GaInO4Zn (space group P2/m, no. 10), Hf_In-O_i, Ga and Zn ordered in rows, charge 0, spin 1/2, on the In site with 6 O at a mean 2.19 Å, about Cs symmetry, nucleus: Zn with 6 O at 2.02 to 2.26 Å, 2.07 Å from the atom with the most spin / r²SCAN on HSE06 geometries (remark: this charge is never the stable one; the isotropic part lacks core polarization) / isotropic hyperfine coupling constant of ⁶⁷Zn -20.7 MHz / axial component (A∥ − A_iso)/2 of the ⁶⁷Zn hyperfine tensor 0.80 MHz